1. La2SbTe3 in P4/nmm, no. 129: HSE06 hybrid DFT average DOS within approximately ±0.4 eV of the Fermi level 0.147 states/eV per atom